Simulation summary

With r2SCAN ΔSCF, we obtain for a Ga atom (neighbours O at 1.84, 1.87 and 1.92 Å; H at 1.60 Å; nearest metal Ga at 3.07 Å; 1.6 Å from the defect) at interstitial H (charge -1; as H on metal; nearest metals Ga at 1.6 Å, Zn at 2.1 Å, Ga at 3.2 Å, Zn at 3.4 Å and In at 3.7 Å) in low-density amorphous InGaZnO4 (4.75 g/cm³) (remark: not checked against measurements; a learned potential made the glass; usually not the lowest form at this charge; without the cell's charged background, about 0.2 eV higher per unit of positive charge) an EB(Ga 2p) − ⟨EB(Ga 2p, defect-free film)⟩ of -0.25 eV.